DFT results

We ran VASP (PBEsol) on CuInSe2 with Li impurities at 10^18 cm⁻³, obtained under growth conditions of T = 600 °C, anion share 0.4 and Cu share 0.8 (remark: a lower limit) and found that its log10 dopant solubility [cm^-3] is 21.50.
We ran diode avalanche simulation with ionisation coefficients from HSE06-matched PBE bands and PBE phonons on a 1.04-µm-thick AlAs layer doped at 5 × 10¹⁵ cm⁻³ and found that its breakdown voltage is 48.4 V.
We ran golden rule with model ε(q) on k·p from HSE with spin-orbit coupling, exact exchange interpolated by composition on GaSb at +0.1% strain and found that its log₁₀ C_eeh (direct) is -30.76 cm⁶/s.
When Sc2Sb (P4/nmm, tetragonal) is calculated with r2SCAN+rVV10 (remark: the magnetic order is undecided), the largest local moment is 0.31 μB, the μ0M is 0.07 T, the spin polarization ratio at the Fermi energy (absolute value) is 11 % and the lowest energy among non-FM spin configurations, referenced to FM is 2 meV per magnetic atom.